Calculated properties

With DFT (PBEsol), we obtain for a (110)-oriented surface of TiTaMoAl [No. 99] (9.2 Å thin film) an average DOS within approximately ±0.2 eV of the Fermi level of 0.825 states/eV per atom.
Calculations on the (100) surface of HfZrTa2Si2 [I4mm] (3.8 Å film) with DFT (PBEsol) yield an average DOS within approximately ±0.2 eV of the Fermi level of 1.349 states/eV per atom.
Calculations on the (001) surface of β-LiSn [I41/amd] (10.7 Å film) with DFT (PBEsol) (remark: doubtful) yield an average DOS within approximately ±0.2 eV of the Fermi level of 0.466 states/eV per atom.
Calculations on LaRuPdSi₂ [No. 119] with r2SCAN meta-GGA yield an average DOS within approximately ±0.2 eV of the Fermi level of 0.492 states/eV per atom.
Calculations on the (100) surface of LuB2C [Pbam] (13.3 Å film) with DFT (PBEsol) yield an average DOS within approximately ±0.2 eV of the Fermi level of 0.213 states/eV per atom.
With r2SCAN meta-GGA, we obtain for a (110)-oriented surface of MgSc₂Ir [No. 225] (9.4 Å thin film) an average DOS within approximately ±0.2 eV of the Fermi level of 0.942 states/eV per atom.
With r2SCAN meta-GGA, we obtain for a (110)-oriented surface of Pt₄Pd₄Zn [No. 139] (11.6 Å thin film) an average DOS within approximately ±0.2 eV of the Fermi level of 1.102 states/eV per atom.
With WC, we obtain for a (010)-oriented slab of CaMg₅Sn₆ (film thickness ca. 14 Å, Miller indices {110} in the underlying tetragonal lattice, Ag substitution at the outermost Mg positions) (remark: doubtful) an average DOS within approximately ±0.2 eV of the Fermi level of 0.418 states/eV per atom.
Calculations on ordered InSbS₁.₅Te₁.₅ [No. 6] with HSE06+D3(BJ) yield an average DOS within approximately ±0.2 eV of the Fermi level of 0.130 states/eV per atom.
With HSEsol, we obtain for a (100)-oriented surface of InSnBi [No. 107] (3.6 Å thin film) an average DOS within approximately ±0.2 eV of the Fermi level of 0.471 states/eV per atom.
With HISS, we obtain for a (001)-oriented surface of FeZn₂ [No. 63] (4.2 Å thin film) (remark: doubtful) an average DOS within approximately ±0.2 eV of the Fermi level of 0.272 states/eV per atom.
With TM, we obtain for a (101̄1)-oriented slab of Pt₂PdIn₄ (≈7-Å-thick layer, indices in the ordered crystal's lattice basis) (remark: doubtful) an average DOS within approximately ±0.2 eV of the Fermi level of 0.452 states/eV per atom.
With r²SCAN+SOC, we obtain for a (110)-oriented surface of Ta₅WRu₄ [No. 123] (9.0 Å thin film) an average DOS within approximately ±0.2 eV of the Fermi level of 0.609 states/eV per atom.
With r²SCAN+rVV10, we obtain for a (110)-oriented surface of Co₂ZnGe [No. 123] (4.0 Å thin film) an average DOS within approximately ±0.2 eV of the Fermi level of 0.694 states/eV per atom, a spin polarization near E_F of -35.46 % and a largest on-site spin moment of 1.649 Bohr magnetons.
With DFT (PBEsol), we obtain for the (001) surface of MnFe3Ni2 [C2/m] (15.6 Å film) (remark: doubtful) an average DOS within approximately ±0.2 eV of the Fermi level of 1.029 states/eV per atom, a spin polarization near E_F of -11.31 % and a largest on-site spin moment of 3.443 Bohr magnetons.
Calculations on the (100) surface of MgPtGa3 [I4mm] (5.7 Å film) with WC (remark: doubtful) yield an average DOS within approximately ±0.2 eV of the Fermi level of 0.489 states/eV per atom.